Calculated properties

TlCrO2 in R-3m
functional: r2SCAN
remark: the magnetic order is undecided
largest atomic moment: 2.38 μB
magnetisation: 0.62 T
size of the spin polarisation at Fermi level: 77 %
lead of parallel spins over the best other order: 3 meV per magnetic atom

BaFe3(PO4)3 in Imma
functional: r2SCAN+U
remark: the magnetic order is undecided
largest atomic moment: 4.05 μB
magnetisation: 0.00 T
lead of parallel spins over the best other order: -21 meV per magnetic atom

EuLuSb in I4/mmm
functional: r2SCAN
largest atomic moment: 7.00 μB
magnetisation: 1.03 T
size of the spin polarisation at Fermi level: 68 %
lead of parallel spins over the best other order: 28 meV per magnetic atom

Fe2BrF5 in Cmmm
functional: r2SCAN+rVV10
largest atomic moment: 3.99 μB
magnetisation: 0.00 T
lead of parallel spins over the best other order: -143 meV per magnetic atom

MnWI6 in R-3
functional: r2SCAN+U+rVV10
remark: the magnetic order is undecided
largest atomic moment: 4.58 μB
magnetisation: 0.13 T
size of the spin polarisation at Fermi level: 92 %
lead of parallel spins over the best other order: -2.8 meV per magnetic atom

Sr4Mn4O11 in Amm2
functional: r2SCAN+U
largest atomic moment: 3.09 μB
magnetisation: 0.00 T
lead of parallel spins over the best other order: -77 meV per magnetic atom

RbLiMn2As2 in P4/nmm
functional: r2SCAN+rVV10
largest atomic moment: 4.05 μB
magnetisation: 0.00 T
lead of parallel spins over the best other order: -396 meV per magnetic atom

iron(II) niobate (FeNb2O6) in P42/mnm
functional: r2SCAN
largest atomic moment: 3.48 μB
magnetisation: 0.00 T
lead of parallel spins over the best other order: -2 meV per magnetic atom
lab value: FeNb2O6 (Pbcn): ordered moment 3.87 μB (for Fe, 4.2 K)